DFT results

Formula, Case, Method, Remark, Surface energy [J/m²]
monoclinic HfO2 (P21/c) (-111) surface, "with water at a chemical potential of -1.5 eV from a free molecule's energy at 0 K, lowest termination found", r²SCAN+rVV10, this method missed its lab check, 1.42
the (001) surface of anatase (I41/amd) TiO2, "with water at a chemical potential of -1.0 eV from a free molecule's energy at 0 K, lowest termination found", r²SCAN+rVV10, this method missed its lab check, 1.08
the (001) surface of tetragonal (P42/nmc) Hf0.5Zr0.5O2, "indexed on the primitive cell, bare, lowest termination found", r²SCAN+rVV10, not checked against measurements, 1.70
the (-101) surface of monoclinic (P21/c) ZrO2, "bare, lowest termination found", r²SCAN+rVV10, not checked against measurements, 1.65